First-principles data

With hybrid DFT (HSE06), we obtain for an O vacancy with added N near the interface of amorphous SiO2 on amorphous InGaZnO4 (model 2) (6.6 Å into the amorphous InGaZnO4 from interface 1) (remark: one site in one model; a metastable level; the glass itself may hold the carrier; a nearby site is lower; a lower state of another sort isn't counted; includes a wider rearrangement of the stack; this method missed its lab check) an E$_t$ − E$_v$ (+2/+1), a-InGaZnO$_4$ of 1.64 eV.
Calculations on near-interfacial H_i defect in an a-Al$_2$O$_3$/a-InGaZnO$_4$ stack (0.4 Å deep in the amorphous InGaZnO$_4$ measured from interface #2, number of bonds: 1 to O for charge +1 e, 1 to In for charge -1 e) with DFT (r2SCAN) (remark: one site in one model; one charge is only metastable; its depth differs with its charge; the same calculation in HSE06 missed its lab check) yield an E$_t$ − E$_v$ (+1/-1), a-InGaZnO$_4$ of 2.59 eV.